DFT results

PBEsol+DMFT run on tetragonal MnAu7 (I4/mmm), neutral gold monovacancy (VAu) (site 2 of 3), periodic cell with 32 atoms finished: max. long-lived d moment (PM state) = 3.953 Bohr magnetons, largest equal-time local magnetic moment of any d shell = 4.022 Bohr magnetons
DFT-r2SCAN run on Hf3TiIn (Cmcm), (110) surface, 8.1 Å film finished: D(E) averaged from about 0.2 eV below to about 0.2 eV above E_F = 1.292 states/eV per atom